Calculated properties

Task: estimate the AM05 result for a (0001)-oriented surface of hexagonal germanium dioxide (5.7 Å film).
Answer: IP 8.07 eV